Computed values

Ba2NF (P-3m1), +3% biaxial strain in the (0001) plane by GLLB-SC (remark: doubtful) → mean electron mass 0.78 m_e
ordered ZnIn$_{0.5}$Al$_{1.5}$O$_4$ (R$\bar{3}$m), pressure: 12 GPa by DFT (r2SCAN) → mean electron mass 0.35 m_e